Simulation summary

B3LYP-D4/C-PCM with 12 explicit outer waters gives [Co(NO3)(OH)(H2O)4]⁺(aq) (octahedral, singlet, ligand bound by 1 O; ligand, in any protonation state: nitrate) an avg. d(Co–O_ligand) of 1.943 Å, a mean bond length ⟨Co–OH⟩ of 1.870 Å, a mean Co–O(aqua) distance of 1.933 Å, a number of hydrogen bonds donated to outer-sphere water molecules of 8 and a hydrogen-bond number N_HB (donor: outer waters, acceptor: solute) of 4.